Computed values

Task: estimate the r²SCAN+D3(BJ) result for a two-dimensional crystal of Na$_2$H$_6$SnO$_6$ in #148 (2 ML) (remark: doubtful: it includes the strain energy of another functional's geometry).
Answer: cleavage energy 0.61 J/m²

Q: What does GGA-PBE give for the ScNbB$_2$ (100) surface in #31 (9.5 Å thick)?
A: The work function is 3.51 eV.

In the lab, ZnSe (P63mc) shows a band gap of 2.8 eV (wurtzite).
Task: estimate the HSE06@PBE result for wurtzite zinc selenide in #186.
Answer: calculated smallest direct gap 2.153 eV

Task: estimate the PET-MAD-S 1.6+D3(BJ) (machine-learned potential) result for a two-dimensional crystal of Hf$_4$PtS$_8$Se$_2$ in #8 (1L).
Answer: energy of formation -1.43 eV per atom